Simulation summary

r2SCAN+rVV10 gives Cs2CeSc2Se6 (C2/m) a B/G of 1.89, a longitudinal sound velocity of 3.57 km/s, a S-wave velocity V_S of 1.99 km/s, an average sound speed v_avg of 2.22 km/s, a Debye temperature θ_D of 208 K and a theoretical minimum κ_L of 0.42 W/m·K.
r2SCAN+rVV10 predicts that aluminum bromide (P2₁/c, No. 14) has a number of electrons in occupied 3p states per Al atom of 1.5, a number of electrons in occupied 4p states per Br atom of 5.3 and an occupied Br 4p band center relative to the valence band maximum of -1.66 eV.
r2SCAN meta-GGA gives Mg₅Pt₄Ga (P4/mmm, No. 123) a CIELAB lightness L* of 90, a CIELAB a* (+ red, − green) of -1, a b* value of 6 and a C* of 6.
r2SCAN meta-GGA predicts that La₂Pd₄GaSn₃ (P-4m2, No. 115) has a plasma frequency of 4.25 eV, an rms Fermi velocity ⟨v_F²⟩^(1/2) of 5.05 ×10⁵ m/s, an interconnect figure of merit ρλ of 14.9 ×10⁻¹⁶ Ω m², a min. plasma freq. of 3.27 eV, a maximum plasma frequency of 4.67 eV and a ρλ along the most favorable axis of 12.3 ×10⁻¹⁶ Ω m².